Simulation summary

BiCuK₂ (Cmcm) / PBE / calculated band-gap energy 0.68 eV
MnH₂PO₅ (Cc) / r2SCAN+U+rVV10 / calculated minimum direct band gap 1.53 eV